Computed values

near-interfacial interstitial H in a stack of nitrided SiO2 on the polar faces of 4H-SiC, 1.5 Å into the amorphous SiO2 from interface 1, the Si face, (0001), of 4H-SiC against nitrided SiO2, bonded to 1 C at charge +2, bonded to 1 C at charge -1 by HISS (remark: one site in one model; one charge is only metastable; includes a wider rearrangement of the stack; not converged with the cell's size; the same calculation in HSE06 missed its lab check) -> transition level above valence band of 4H-SiC (+2/+1) -0.05 eV